DFT results

DFT (PBEsol) predicts that polar orthorhombic HfO₂ (Pca2₁, orthorhombic) (-0.75% uniaxial strain along [001]) has an electron effective mass of 1.82 m_0. DFT (r2SCAN) predicts that Cs₂PbF₂Cl₄ (I4/mmm, tetragonal) has an electron effective mass of 0.72 m_0. DFT (r2SCAN) gives ordered In₀.₁₂₅Ga₀.₆₂₅Al₀.₂₅As (C2, monoclinic) (at 3 GPa) an electron effective mass of 0.11 m_0. DFT (r2SCAN) predicts that ordered Cd₀.₃₇₅Hg₀.₂₅Zn₀.₃₇₅S (P3m1, trigonal) (-0.5% uniaxial strain along [0001]) has an electron effective mass of 0.14 m_0. r2SCAN+D3(BJ) predicts that C₁₂H₈N₂O₄ (P1̄, triclinic) has an electron effective mass of 0.97 m_0. HSE06+D3(BJ) predicts that C₃₁H₁₉N₃ (Cc, monoclinic) (at 1.5 GPa) has an electron effective mass of 4.49 m_0. hybrid DFT (HSE06) gives BaHfSb₂O₈ (C2/m, monoclinic) an electron effective mass of 0.48 m_0. MS1 gives tetragonal ZrO₂ (+2.25% shear strain between [001] and [110]) an electron effective mass of 0.84 m_0.